At the r2SCAN+D3(BJ) level, BaRa3F8 (space group Pm-3m) shows a direction-averaged optical dielectric constant of 2.299, a polarization-averaged long-wavelength refractive index of 1.516 and a birefringence Δn (n$_{e}$ − n$_{o}$) of 0.000. At the DFT-PBEsol level, Mg3Lu2ScN3O3 (space group C2/m) (remark: doubtful) shows a direction-averaged optical dielectric constant of 7.793 and a polarization-averaged long-wavelength refractive index of 2.792. At the DFT-PBEsol level, SrCaSeS3 (space group Aem2) (remark: doubtful) shows a direction-averaged optical dielectric constant of 6.573 and a polarization-averaged long-wavelength refractive index of 2.564. At the DFT-PBEsol level, Na$_{6}$H$_{2}$ClF$_{3}$ (space group No. 8) shows a direction-averaged optical dielectric constant of 2.421 and a polarization-averaged long-wavelength refractive index of 1.556. According to DFT-PBEsol, Ir$_{2}$BiAsS$_{2}$ (space group No. 4) has a direction-averaged optical dielectric constant of 19.10 and a polarization-averaged long-wavelength refractive index of 4.371. At the DFT-PBEsol level, MgSnPAs (space group No. 9) (remark: doubtful) shows a direction-averaged optical dielectric constant of 10.73 and a polarization-averaged long-wavelength refractive index of 3.276. According to DFT-PBEsol, Li$_{8}$ZnCdN$_{4}$ (space group No. 10) (remark: doubtful) has a direction-averaged optical dielectric constant of 6.176 and a polarization-averaged long-wavelength refractive index of 2.485. According to DFT-PBEsol, Li2TiF6 (space group P-31m) has a direction-averaged optical dielectric constant of 2.582 and a polarization-averaged long-wavelength refractive index of 1.607. At the GAM level, Na$_{2}$Tl$_{3}$Br$_{5}$ (space group No. 12) shows a direction-averaged optical dielectric constant of 3.949 and a polarization-averaged long-wavelength refractive index of 1.987. At the DFT-PBEsol level, zircon-type YVO$_{4}$ shows a direction-averaged optical dielectric constant of 4.319, a polarization-averaged long-wavelength refractive index of 2.078 and a birefringence Δn (n$_{e}$ − n$_{o}$) of 0.210. Experimentally, it has a refractive index of 2.1 (tetragonal, single crystal, average index) and a size of the birefringence of 0.23 (tetragonal, single crystal, at 589 nm). According to DFT-PBEsol, BeCdSeTe (space group No. 156) (remark: doubtful) has a direction-averaged optical dielectric constant of 7.471 and a polarization-averaged long-wavelength refractive index of 2.733. According to DFT-PBEsol, Li2AgI3 (space group Cmc21) has a direction-averaged optical dielectric constant of 3.859 and a polarization-averaged long-wavelength refractive index of 1.964.